DFT results

AgCu3Cl4 (P-43m, No. 215) by revPBE -> B_0 42 GPa